DFT results

Q: What does r²SCAN+rVV10 give for the band of the O-H stretch of weakly hydrogen-bonded OH bonded to Si (mixed with the O-H stretch of OH bonded to Si; the higher in wavenumber of 2 such; one mode per cell) at the reacting site after the step O-SiMe3* + AlMe3 → O-AlMe2* + SiMe4 (earlier: SiMe3(NMe2) binds at O-H and loses NMe2 as HNMe2) on α-cristobalite SiO2(101) with 4.9 single silanols per nm² (1.6 nm² cell) (remark: the product may have lower forms)?
A: The avg. bond length (stretching bonds) is 0.963 Å, the Cartesian interatomic force constant along the bond is 49.4 eV/Å², the relative contribution of the named vibration to the band is 77 % and the d(H···O) is 2.50 Å.